DFT results

DD-PBE0 on HSE06 geometries predicts that the point defect Co_Ge in diamond-cubic germanium (at the measured lattice, charge 0, spin 1/2, about C3v symmetry, nucleus: Ge with 4 Ge at 2.44 to 2.46 Å, 3.99 Å from the atom with the most spin, mean of 3 alike) (remark: may be spin-contaminated; the isotropic part lacks core polarization) has an isotropic component of the germanium-73 hyperfine tensor of -8.63 MHz and an anisotropic ⁷³Ge hyperfine coupling constant b (A∥ = a + 2b) of -0.06 MHz.